Simulation summary

Crystal  Space group  System  Method  Remark  Result
Si  No. 227  niobium replacing silicon at the Frank partial dislocation bordering an inserted extra plane, Burgers vector 1/3⟨111⟩, line along ⟨110⟩, fault plane (111), core structure: 5/7 ring, with every atom fourfold, one defect per 15.4 Å of line  DFT-r2SCAN  not checked against measurements  bulk defect level (+1/0) above E_v 0.21 eV; bulk defect level (0/-1) above E_v 0.39 eV
SiC  No. 186  Ta dopant on the Si sublattice at the C core of the 30° Shockley partial on the basal plane, 4H polytype, Burgers vector 1/3⟨1-100⟩, line along ⟨11-20⟩, glide plane (0001), core structure: glide set, with its core atoms paired along the line, one defect per 12.3 Å of line  DFT-r2SCAN  not checked against measurements  charge transition level ε(+1/0) at the dislocation core, relative to the bulk VBM 1.06 eV; charge transition level ε(0/-1) at the dislocation core, relative to the bulk VBM 1.47 eV; bulk defect level (+1/0) above E_v 2.18 eV
ZnS  No. 216  P substituting for S at the S core of a 30° Shockley partial, Burgers vector 1/6⟨112⟩, line along ⟨110⟩, glide plane (111), core structure: glide set, unreconstructed, one defect per 15.2 Å of line  DFT-r2SCAN  not checked against measurements; includes the potential of a charged line, which depends on the cell  charge transition level ε(+1/-1) at the dislocation core, relative to the bulk VBM 1.84 eV
AlAs  No. 216  Fe substituting for Al at the Al core of a 90° Shockley partial, Burgers vector 1/6⟨112⟩, line along ⟨110⟩, glide plane (111), core structure: glide set, with the double-period reconstruction, one defect per 16.1 Å of line  DFT-r2SCAN  not checked against measurements; includes the potential of a charged line, which depends on the cell  charge transition level ε(+1/0) at the dislocation core, relative to the bulk VBM 1.13 eV